dehydrated a-SiO2 surface carrying free OH groups (1.4 per nm²) alongside strained, exposed Si atoms, C atom (bonded to 3 H and Si; C-Si 1.85 Å) of intact adsorbed SiMe3(NHSiMe3), adsorbed at an areal density of 0.69/nm² by HSE06 ΔSCF on r²SCAN+rVV10 geometries (remark: not checked against measurements; one small patch, and a learned potential made the glass; the surface is metastable, as it has a lower form) => core-level C 1s binding-energy shift (relative to C bonded to 3 H and Si in gaseous SiMe3(NHSiMe3)) 0.24 eV
uncovered (0001) face of ruthenium, C atom (bonded to 2 H and 2 C; one of 2 alike) of intact adsorbed (benzene)(1,3-cyclohexadiene)ruthenium, adsorbed at an areal density of 0.99/nm² by PBEsol ΔSCF on r²SCAN+rVV10 geometries (remark: not checked against measurements; partly dissociated, with a bond stretched by over 18%; at best metastable, as a reacted form is lower; the hole is probably overscreened in this small cell; a charge-transfer final state, so the main line may lie higher) => core-level C 1s binding-energy shift (relative to C bonded to 2 H and 2 C in gaseous Ru(C6H6)(chd), after adding the adsorbate-free surface's work function) 0.29 eV
hydroxylated m-HfO2(-111) with terminal and bridging OH coverages of 2.3 and 2.3 nm⁻², C atom (in C6H18HfN3; bonded to 3 H and N; one of 6 alike) of the adsorbed product of the step O-H* + HfCp(NMe2)3 → O-Hf(NMe2)3* + CpH, adsorbed at an areal density of 0.76/nm² by r²SCAN ΔSCF on r²SCAN+rVV10 geometries (remark: not checked against measurements; the product may have lower forms) => binding-energy shift of the C 1s photoelectron line from that of C with 3 H and one N as bonded neighbours in the gaseous HfCp(NMe2)3 precursor -0.03 eV, initial-state term of the carbon 1s core-level shift (CLS), taking carbon bonded to 3 H and N in an isolated (C₅H₅)Hf[N(CH₃)₂]₃ molecule as zero 0.69 eV, final-state term of ΔE_B(C 1s) relative to C bonded to 3 H and N in gaseous Hf(C5H5)(NMe2)3 -0.72 eV
pristine α-Al2O3(0001), C atom (in CH3Al; bonded to 3 H and Al) of reacted AlMe3 (split into CH3Al (on O) and 2 × CH3 (on Al)), adsorbed at an areal density of 0.73/nm² by r²SCAN ΔSCF on r²SCAN+rVV10 geometries (remark: not checked against measurements; other products may be lower) => C 1s binding energy shift relative to C bonded to 3 H and Al in gas-phase trimethylaluminum -1.31 eV, initial-state shift ΔE_init(C 1s) relative to C bonded to 3 H and Al in a free AlMe3 molecule -0.40 eV, final-state (screening) part of the C 1s shift (relative to C bonded to 3 H and Al in gaseous AlMe3) -0.91 eV